Simulation summary

Q: What does PBEsol on HSE06 geometries give for niobium incorporated on the silicon sublattice in 4H-carborundum (4H polytype, charge 0, spin 1/2, on the quasi-cubic site of Si, about C1 symmetry, nucleus: Nb with 4 C at 2.02 to 2.12 Å, part of the defect and with the most spin) (remark: not fully relaxed)?
A: The atomic spin population (Voronoi partitioning) is 0.580 electrons.

Q: What does DD-PBE0 on HSE06 geometries give for As on N's site next to Fe on Ga's site in wurtzite GaN (space group P63mc) (charge +2, spin 5/2, about Cs symmetry, nucleus: Ga with 4 N at 1.91 to 1.98 Å, 2.78 Å from the atom with the most spin) (remark: a state with opposed spins is lower; not HSE06's ground state)?
A: The atomic spin population (Voronoi partitioning) is 0.003 electrons.

Task: estimate the DD-PBE0 on HSE06 geometries result for the aluminum-yttrium pair (Al_Hf–Y_Hf) in monoclinic hafnium(IV) oxide (space group P21/c) (charge -1, spin 1/2, about C1 symmetry, nucleus: Y with 7 O at 2.14 to 2.53 Å, part of the defect, 2.53 Å from the atom with the most spin) (remark: this charge is never the stable one).
Answer: atomic spin population (Voronoi partitioning) 0.009 electrons

Q: What does PBEsol on HSE06 geometries give for vanadium (V, which isn't a vacancy) on Zr's site in monoclinic ZrO2 (space group P21/c) (charge -2, spin 3/2, about C1 symmetry, nucleus: Zr with 7 O at 2.03 to 2.28 Å, 3.14 Å from the atom with the most spin)?
A: The atomic spin population (Voronoi partitioning) is 0.019 electrons.

Task: estimate the DD-PBE0 on HSE06 geometries result for Y on La's site next to a vacancy of O in hexagonal La2O3 (space group P-3m1) (charge -1, spin 1/2, on the O site with 6 La at a mean 2.73 Å, about C1 symmetry, nucleus: Y with 6 O at 2.22 to 3.05 Å, part of the defect, 5.19 Å from the atom with the most spin) (remark: this charge is never the stable one; the defect's images may have set the spin's place).
Answer: atomic spin population (Voronoi partitioning) 0.077 electrons

Q: What does HSE06 give for Pd on Ti's site in tetragonal SrTiO3 (space group I4/mcm) (charge -1, spin 1/2, about C1 symmetry, nucleus: Pd with 6 O at 1.99 to 2.13 Å, part of the defect and with the most spin) (remark: some of the distortion may be the host's own)?
A: The atomic spin population (Voronoi partitioning) is 0.634 electrons, the atomic s spin population ρ_s (PAW sphere) is 0.001 electrons, the p-orbital spin population in the atom's PAW sphere is -0.003 electrons and the atomic d spin population ρ_d (PAW sphere) is 0.637 electrons.

Task: estimate the r²SCAN on HSE06 geometries result for cadmium incorporated on the silicon sublattice in zinc-blende Si0.5Ge0.5 (an ordered alloy, charge 0, spin 1, about C3v symmetry, nucleus: Cd with 4 Ge at 2.50 to 2.60 Å, part of the defect, 2.6 Å from the atom with the most spin) (remark: the ground state is unsure; probably depends on the cell's size).
Answer: atomic spin population (Voronoi partitioning) 0.171 electrons

Task: estimate the HSE06 result for mercury incorporated on the silicon sublattice in β-trisilicon tetranitride (space group P63/m) (charge -1, spin 1/2, about Cs symmetry, nucleus: Hg with 4 N at 2.07 to 2.16 Å, part of the defect, 2.16 Å from the atom with the most spin).
Answer: atomic spin population (Voronoi partitioning) 0.149 electrons, atomic s spin population ρ_s (PAW sphere) -0.014 electrons, p-orbital spin population in the atom's PAW sphere 0.029 electrons and atomic d spin population ρ_d (PAW sphere) 0.129 electrons

Q: What does HSE06 give for the zinc-cobalt pair (Zn_Si–Co_i) in elemental silicon (charge -1, spin 1, about C3v symmetry, nucleus: Si with 4 Si at 2.35 to 2.36 Å, 4.53 Å from the atom with the most spin, mean of 3 alike)?
A: The atomic spin population (Voronoi partitioning) is 0.004 electrons, the atomic s spin population ρ_s (PAW sphere) is 0.001 electrons and the p-orbital spin population in the atom's PAW sphere is 0.002 electrons.

Q: What does DD-PBE0 on HSE06 geometries give for the magnesium-titanium pair (Mg_In–Ti_In) in bixbyite diindium trioxide (charge +1, spin 1/2, on the In site with 6 O at a mean 2.18 Å and the In site with 6 O at a mean 2.19 Å, about C1 symmetry, nucleus: Ti with 6 O at 1.93 to 2.06 Å, part of the defect, 1.93 Å from the atom with the most spin) (remark: a lower, rearranged state exists)?
A: The atomic spin population (Voronoi partitioning) is -0.051 electrons.

Q: What does r²SCAN on HSE06 geometries give for cobalt incorporated on the magnesium sublattice in magnesium monoxide (charge 0, spin 3/2, about D2h symmetry, nucleus: Co with 6 O at 2.12 to 2.13 Å, part of the defect and with the most spin)?
A: The atomic spin population (Voronoi partitioning) is 2.657 electrons.

Q: What does DD-PBE0 on HSE06 geometries give for platinum incorporated on the gallium sublattice in gallium monophosphide (charge +1, spin 1, about Cs symmetry, nucleus: P with 1 Pt at 2.32 Å and 3 Ga at 2.37 to 2.41 Å, 2.32 Å from the atom with the most spin, mean of 2 alike) (remark: the ground state is unsure)?
A: The atomic spin population (Voronoi partitioning) is 0.203 electrons.

Task: estimate the PBEsol on HSE06 geometries result for the nitrogen-yttrium pair (N_O–Y_Al) in sapphire (aluminum(III) oxide) (charge 0, spin 1/2, about C1 symmetry, nucleus: Al with 5 O at 1.83 to 1.99 Å and 1 N at 1.92 Å, 1.92 Å from the atom with the most spin).
Answer: atomic spin population (Voronoi partitioning) 0.002 electrons

Task: estimate the DD-PBE0 on HSE06 geometries result for the aluminum-nitrogen pair (Al_Ge–N_O) in quartz-type germanium(IV) oxide (charge +1, spin 1/2, about C1 symmetry, nucleus: Ge with 4 O at 1.71 to 1.77 Å, 4.21 Å from the atom with the most spin).
Answer: atomic spin population (Voronoi partitioning) 0.003 electrons

Task: estimate the r²SCAN on HSE06 geometries result for osmium incorporated on the gallium sublattice in monoclinic gallium sesquioxide (charge +2, spin 3/2, on the Ga site with 6 O at a mean 2.00 Å, about Cs symmetry, nucleus: Ga with 6 O at 1.90 to 2.19 Å, 3.14 Å from the atom with the most spin, mean of 2 alike).
Answer: atomic spin population (Voronoi partitioning) 0.011 electrons

Q: What does PBEsol on HSE06 geometries give for interstitial Ti in zinc-blende GaAs (space group F-43m) (charge +1, spin 3/2, about Td symmetry, nucleus: Ga with 4 As at 2.45 to 2.46 Å, 6.21 Å from the atom with the most spin, mean of 12 alike)?
A: The atomic spin population (Voronoi partitioning) is 0.002 electrons.

Q: What does DD-PBE0 on HSE06 geometries give for titanium incorporated on the hafnium sublattice in zircon-type hafnium(IV) silicate (charge +1, spin 1/2, about C1 symmetry, nucleus: Si with 4 O at 1.61 to 1.67 Å, 1.67 Å from the atom with the most spin)?
A: The atomic spin population (Voronoi partitioning) is -0.009 electrons.

Task: estimate the HSE06 result for the scandium-nitrogen pair (Sc_Al–N_i) in aluminium nitride (charge +1, spin 1, about Cs symmetry, nucleus: Sc with 6 N at 2.02 to 2.55 Å, part of the defect, 2.14 Å from the atom with the most spin).
Answer: atomic spin population (Voronoi partitioning) 0.057 electrons, atomic s spin population ρ_s (PAW sphere) 0.001 electrons, p-orbital spin population in the atom's PAW sphere 0.005 electrons and atomic d spin population ρ_d (PAW sphere) 0.052 electrons

Q: What does DD-PBE0 on HSE06 geometries give for the aluminum-tungsten pair (Al_Zr–W_Hf) in ordered Hf0.5Zr0.5O2 (space group Pc) (polar orthorhombic phase, Hf and Zr in alternate (001) planes, charge -1, spin 1, about C1 symmetry, nucleus: Hf with 7 O at 2.05 to 2.24 Å, 3.46 Å from the atom with the most spin)?
A: The atomic spin population (Voronoi partitioning) is 0.003 electrons.

Q: What does HSE06 give for nickel incorporated on the silicon sublattice in sinoite (disilicon dinitride oxide) (charge -2, spin 1, about C1 symmetry, nucleus: Ni with 1 O at 1.88 Å and 3 N at 1.93 to 1.96 Å, part of the defect and with the most spin)?
A: The atomic spin population (Voronoi partitioning) is 1.736 electrons, the atomic s spin population ρ_s (PAW sphere) is 0.007 electrons, the p-orbital spin population in the atom's PAW sphere is 0.024 electrons and the atomic d spin population ρ_d (PAW sphere) is 1.640 electrons.

Task: estimate the r²SCAN on HSE06 geometries result for the fluorine-fluorine pair (F_O–F_O) in cubic yttrium sesquioxide (charge +1, spin 1/2, about C1 symmetry, nucleus: O with 4 Y at 2.21 to 2.30 Å, 4.66 Å from the atom with the most spin) (remark: this charge is never the stable one).
Answer: atomic spin population (Voronoi partitioning) 0.068 electrons

Task: estimate the DD-PBE0 on HSE06 geometries result for the sulfur-vacancy pair (S_O–v_Si) in alpha-quartz silicon(IV) oxide (space group P3221) (charge -1, spin 1/2, about C1 symmetry, nucleus: Si with 4 O at 1.62 to 1.83 Å and 1 S at 2.26 Å, 2.26 Å from the atom with the most spin) (remark: this charge is never the stable one).
Answer: atomic spin population (Voronoi partitioning) 0.010 electrons

Q: What does PBEsol on HSE06 geometries give for the phosphorus-vacancy pair (P_Ge–v_Ge) in germanium (at the measured lattice, charge -2, spin 1/2, about Cs symmetry, nucleus: Ge with 3 Ge at 2.48 to 2.53 Å, with the most spin, mean of 2 alike) (remark: probably depends on the cell's size; sensitive to the k-mesh)?
A: The atomic spin population (Voronoi partitioning) is 0.113 electrons.

Task: estimate the DD-PBE0 on HSE06 geometries result for the tantalum-vacancy pair (Ta_Sn–v_Sn) in tetragonal rutile tin(IV) oxide (charge -2, spin 1/2, about C1 symmetry, nucleus: Sn with 6 O at 2.05 to 2.08 Å, 3.98 Å from the atom with the most spin).
Answer: atomic spin population (Voronoi partitioning) 0.000 electrons